Computed values

With SCAN0, we obtain for Ra4Mg4Sb3PH4 (space group P3m1) (remark: doubtful: it includes the strain energy of another functional's geometry) an E_mix (ref. RaMgPH and RaMgSbH, both P3m1) of 5.567 meV per atom.